Calculated properties

HfC(001) covered by Sb(0001) by r²SCAN+rVV10 -> work of separation 0.70 J/m², work of adhesion (at most twice the metal's surface energy) 0.60 J/m², contact angle 0 degrees, spacing 2.67 Å
HfO₂–largely disordered Cd₃Ni interface, with 7 interfacial O atoms per nm² by r²SCAN (remark: a learned potential made the glass; this method failed its lab check) -> effective work function 5.063 eV
6H-SiC(000-1)/VPd₂ interface by r²SCAN -> interface energy 1.17 J/m²
orthorhombic AlInN₂(100) [wurtzite (11-20)]/tetragonal CuBSe₂(101) junction by r²SCAN+rVV10 -> work of separation 1.37 J/m², shortest distance across 1.85 Å, interface dipole -0.42 eV
Sr-terminated SrHfO₃(010) covered by Ir(001) by r²SCAN+rVV10 (remark: this method failed a lab check: a work of adhesion's change between two substrates) -> work of separation 1.37 J/m², work of adhesion (at most twice the metal's surface energy) 1.37 J/m², contact angle 128 degrees
largely disordered NbNi on amorphous ZrO2 with 2 O/nm² between them by r²SCAN (remark: a learned potential made the glass) -> work function of the parted electrode 4.244 eV, unrelaxed work of separation 3.435 J/m²
antifluorite Rh₂P(111)/orthorhombic GeSe(100) junction by r²SCAN+rVV10 -> shortest distance across 2.43 Å, interface dipole 0.32 eV
Fm-3m CaSe(100) on I-42d CuInSe2(110) by r²SCAN+rVV10 with HSE06 band edges -> valence offset (film less substrate) -0.38 eV, conduction offset (film less substrate) 1.72 eV